DFT results

extra H atom at an interstitial site near the amorphous HfO2/amorphous InGaZn4O7 interface, z = 6.4 Å into a-InGaZn4O7 (z = 0 at interface 2), nearest bonded atoms 1 O at q = +1 and 1 Ga at q = -1 by HISS (remark: one site in one model; shallow levels aren't counted) -> thermodynamically stable charge state for all Fermi levels in the gap of amorphous InGaZn4O7 1 e
extra H atom at an interstitial site near the amorphous Al2O3/amorphous InGaZn4O7 interface, z = 1.2 Å into a-InGaZn4O7 (z = 0 at interface 1), nearest bonded atoms 1 O at q = +1 and 1 In at q = -1 by TASK (remark: one site in one model; shallow levels aren't counted; its depth differs with its charge) -> thermodynamically stable charge state for all Fermi levels in the gap of amorphous InGaZn4O7 1 e